Q: What does PBE0-D3(BJ)/SMD//B3LYP-D4 give for the Si-N cleavage reaction in silicon nitride wet etching by aqueous HF₂⁻ (model cluster SiF₃-NH₂) (3 added explicit waters, c(etchant) = 1 mol/L, along the associative path) (remark: this method missed its lab check)?
A: The Gibbs energy of the fourth transition state relative to the separated reactants (Si-N breaks and H transfer, 25 °C) is -22.6 kJ/mol and the Gibbs energy of the product complex relative to the separated reactants (25 °C) is -89.3 kJ/mol.

Q: What does ωB97M-V/SMD//B3LYP-D4 give for the aqueous cleavage of the Si-O bond of Si(OH)3-OSn(OH)3 (a cluster model of a silicate of Sn) by water (helped by H3PO4) (3 further explicit waters, etchant at 1 mol/L, associative path) (remark: this method missed its lab check; includes the metal's uptake of water; the metal may hold too few waters; forms with a further bridge, which can be much lower, were left out)?
A: The Gibbs energy of the fourth transition state relative to the separated reactants (Si-O breaks, 25 °C) is 8.1 kJ/mol and the Gibbs energy of the product complex relative to the separated reactants (25 °C) is -56.1 kJ/mol.

Q: What does ωB97M-V/SMD//B3LYP-D4 give for H₃PO₄-assisted hydrolysis of the Si–N bond in the silicon oxynitride cluster model Si(OSiH₃)(NH₂)₂-NHSiH₃ in aqueous solution (3 added explicit waters, c(etchant) = 1 mol/L, along the associative path) (remark: this method missed its lab check; in ωB97M-V/SMD it lies below a neighboring minimum, so is no barrier from that side)?
A: The Gibbs energy of the fourth transition state relative to the separated reactants (H transfer, 25 °C) is -40.1 kJ/mol.

Task: estimate the ωB97M-V/SMD//B3LYP-D4 result for HF₂⁻-mediated Si–Ge bond scission in the SiGe model cluster Si(GeH₃)F₂-GeH₃ in water (3 added explicit waters, c(etchant) = 1 mol/L, along the associative path) (remark: this method missed its lab check).
Answer: Gibbs energy of the fourth transition state relative to the separated reactants (H transfer, 25 °C) 2.6 kJ/mol and Gibbs energy of the product complex relative to the separated reactants (25 °C) -125.8 kJ/mol

Task: estimate the r²SCAN-D4/SMD//B3LYP-D4 result for the reaction of the F⁻ anion with SiF₃–OSiH₃ (model compound for SiO₂) that cleaves the Si–O linkage in water (3 added explicit waters, c(etchant) = 1 mol/L, along the associative path) (remark: this method missed its lab check).
Answer: Gibbs energy of the fourth transition state relative to the separated reactants (Si-O breaks, 25 °C) -6.5 kJ/mol and Gibbs energy of the product complex relative to the separated reactants (25 °C) -27.8 kJ/mol

Q: What does ωB97M-V/SMD//B3LYP-D4 give for Si-H scission by F⁻(aq) (SiGe model cluster: Si(GeH₃)F₂-H) (3 added explicit waters, c(etchant) = 1 mol/L, along the associative path) (remark: this method missed its lab check)?
A: The Gibbs energy of the fourth transition state relative to the separated reactants (Si-H breaks and 3 H transfers, 25 °C) is 68.3 kJ/mol and the Gibbs energy of the product complex relative to the separated reactants (25 °C) is -106.2 kJ/mol.

Task: estimate the LC-ωPBE-D3(BJ)/SMD//B3LYP-D4 result for Si-N bond breaking by H2O (H₃PO₄-assisted, aqueous, Si3N4 cluster model Si(NH₂)₂(OH)-NHSiH₃) (3 added explicit waters, c(etchant) = 1 mol/L, along the associative path) (remark: this method missed its lab check).
Answer: Gibbs energy of the fourth transition state relative to the separated reactants (H transfer, 25 °C) -47.7 kJ/mol, Gibbs energy of the fourth intermediate relative to the separated reactants (adduct, 25 °C) -61.4 kJ/mol, Gibbs energy of the fifth transition state relative to the separated reactants (Si-O breaks, 25 °C) -22.6 kJ/mol, Gibbs energy of the fifth intermediate relative to the separated reactants (adduct, 25 °C) -56.5 kJ/mol, Gibbs energy of the sixth intermediate relative to the separated reactants (adduct, 25 °C) -24.9 kJ/mol and Gibbs energy of the seventh intermediate relative to the separated reactants (adduct, 25 °C) -40.8 kJ/mol

Task: estimate the ωB97M-V/SMD//B3LYP-D4 result for HF₂⁻-mediated Si–Ge bond scission in the SiGe model cluster SiH₂(GeH₃)-GeH₃ in water (3 added explicit waters, c(etchant) = 1 mol/L, along the associative path) (remark: this method missed its lab check).
Answer: Gibbs energy of the fourth transition state relative to the separated reactants (2 H transfers, 25 °C) 73.3 kJ/mol and Gibbs energy of the product complex relative to the separated reactants (25 °C) -53.1 kJ/mol